Calculations on interstitial Ag in Dy2O3 (space group Ia-3) with DD-RSH-CAM (remark: this charge state isn't settled) yield a minimum Ag–O interatomic distance in charge state -3 of 2.38 Å.
Calculations on interstitial Ag in alpha-Ga2O3 (space group R-3c) with DFT-r2SCAN (remark: the guest may have taken a host atom's site) yield a minimum Ag–O interatomic distance in charge state +5 of 1.96 Å.
With DFT-r2SCAN, we obtain for interstitial Ag in Zn2SnO4 (space group P4122) (remark: the guest may have taken a host atom's site) a minimum Ag–O interatomic distance in charge state +4 of 2.01 Å.
Calculations on the Ag interstitial (Ag_i) in α-quartz GeO2 with DFT-r2SCAN yield a minimum Ag–O interatomic distance in charge state +2 of 2.07 Å.